Simulation summary

Formula & Symmetry & System & Theory & Result & experiment \\
\hline
CaMg2P2O8 & No. 147 & - & r2SCAN meta-GGA & mass density 2.658 g/cm³; mean nearest-neighbour distance 1.654 Å; lattice parameter along the a axis 5.152 Å; cell parameter along the c axis 7.575 Å; average Ca-site bond length (6 nearest neighbors) 2.395 Å & - \\
TiWCu2Ge4 & No. 99 & - & r2SCAN meta-GGA & mass density 9.227 g/cm³; mean nearest-neighbour distance 2.541 Å; lattice parameter along the a axis 3.642 Å; cell parameter along the c axis 8.810 Å; average W-site bond length (12 nearest neighbors) 2.819 Å & - \\
Mg3SSeTe & No. 8 & - & r2SCAN meta-GGA & mass density 3.168 g/cm³; mean nearest-neighbour distance 2.536 Å; lattice parameter along the a axis 14.13 Å; b-axis lattice constant 4.261 Å; cell parameter along the c axis 5.986 Å; cell angle beta (conventional cell) 115.1 deg & - \\
NiPt3Cu8 & No. 164 & - & r2SCAN meta-GGA & mass density 12.73 g/cm³; mean nearest-neighbour distance 2.540 Å; lattice parameter along the a axis 5.258 Å; cell parameter along the c axis 6.280 Å; average Pt-site bond length (12 nearest neighbors) 2.633 Å & - \\
CuZn6 & No. 225 & - & r2SCAN meta-GGA & mass density 7.360 g/cm³; mean nearest-neighbour distance 2.629 Å; lattice parameter along the a axis 7.437 Å; average Cu-site bond length (12 nearest neighbors) 2.629 Å & - \\
Cu3Sc3SiSe8 & P-4 & - & HSE06 hybrid DFT & mass density 4.349 g/cm³; mean nearest-neighbour distance 2.429 Å; lattice parameter along the a axis 5.812 Å; cell parameter along the c axis 11.14 Å; average Sc-site bond length (4 nearest neighbors) 2.577 Å & - \\
VB2 (vanadium diboride) & No. 166 & - & r2SCAN meta-GGA & mass density 4.851 g/cm³; mean nearest-neighbour distance 1.872 Å; lattice parameter along the a axis 2.932 Å; cell parameter along the c axis 20.02 Å; average V-site bond length (10 nearest neighbors) 2.257 Å & VB2 (hexagonal, P6/mmm): density = 5.1 g/cm³ (X-ray) \\
Cs2SrMgI2Br4 & No. 139 & - & r2SCAN meta-GGA & mass density 3.997 g/cm³; mean nearest-neighbour distance 3.022 Å; lattice parameter along the a axis 8.002 Å; cell parameter along the c axis 12.34 Å; average Sr-site bond length (6 nearest neighbors) 3.070 Å & - \\
cubic BaZrO3 & Pm-3m & -2% uniaxial strain along [001] & r2SCAN meta-GGA & mass density 6.247 g/cm³; mean nearest-neighbour distance 2.259 Å; shortest O nearest-neighbour distance 2.061 Å; maximum first-shell O–neighbour separation r_max 2.112 Å; mean ε_trans 0.438 % & unstrained BaZrO3 (cubic perovskite, Pm-3m): density = 6.24 g/cm³ \\
In2Ga4PSb5 & No. 156 & - & r2SCAN meta-GGA & mass density 5.417 g/cm³; mean nearest-neighbour distance 2.618 Å; lattice parameter along the a axis 4.343 Å; cell parameter along the c axis 21.55 Å; average Sb-site bond length (4 nearest neighbors) 2.694 Å & - \\
Be4Se3O & No. 215 & -2% uniaxial strain along [110] & r2SCAN meta-GGA & mass density 4.301 g/cm³; mean nearest-neighbour distance 1.933 Å; shortest Se nearest-neighbour distance 2.193 Å; maximum first-shell Se–neighbour separation r_max 2.216 Å; mean ε_trans 0.395 % & - \\
MgTiRhTl & F-43m & - & r2SCAN meta-GGA & mass density 9.274 g/cm³; mean nearest-neighbour distance 2.805 Å; lattice parameter along the a axis 6.477 Å; average Tl-site bond length (8 nearest neighbors) 2.805 Å & - \\